## monoclinic Cr2 Sc1 W3 (Cm)
r²SCAN results
mean distance from Cr to its 12 nearest neighbours: 2.783 Å
mean distance from W to its 12 nearest neighbours: 2.818 Å

## CsRbZn2P2 (P-3m1), K substituting for Cs, 1 in 4
r²SCAN results
computed widest gap near the Fermi level: 0.706 eV
computed gap between filled and empty levels: 0.706 eV

## orthorhombic Hf2 N1 Ti1 (Immm), (010) slab, thickness t = 10.2 Å
TASK results
computed band gap: 0.00 eV

## orthorhombic Au1 Ta5 (Cmmm), (100) slab, thickness t = 6.9 Å
r²SCAN results
work function: 4.21 eV

## monoclinic Cr8 Ta1 Zr3 (Cm)
GGA-PBEsol results
density of states within about 0.4 eV of the Fermi level: 0.744 states/eV per atom

## AgNCO (P21/m), W substituting for Ag, 1 in 8
r2SCAN+D3(BJ) results
largest spin moment on one atom: 2.213 μB

## tetragonal Ni1 Pt2 (I4/mmm), (001) slab, thickness t = 22.0 Å
HSE results
remark: doubtful
work function: 5.65 eV

## rhombohedral Hg1 Mn1 Se2 (R-3m), (11-20) slab, thickness t = 10.0 Å
GGA-PBEsol results
work function: 4.79 eV

## hexagonal lithium peroxide, K atom occupying a Li lattice site (site 2 of 2), substitution level 1/16
r²SCAN results
lattice constant a: 3.284 Å
lattice constant c: 7.609 Å
mean distance from the doped site to its 6 nearest neighbours: 2.297 Å
change in volume per atom: 11.57 %

## rhombohedral sodium hydrosulfide (R3m)
r²SCAN results
energy of formation: -0.82 eV per atom
experiment: NaHS (II, R-3m): formation enthalpy = -56.5 kcal/mol

## ZnMoO4 (P2/c), W substituting for Mo, 1 in 4
GGA-PBEsol results
computed widest gap near the Fermi level: 2.273 eV
computed gap between filled and empty levels: 2.273 eV
experiment: undoped ZnMoO4 (wolframite, P2/c): band gap = 3.22 eV

## tetragonal Ag2 Cd1 S4 Sn1 (I-42m), Pb atom occupying a Sn lattice site, substitution level 1/4
BEEF-vdW results
remark: doubtful
computed widest gap near the Fermi level: 0.231 eV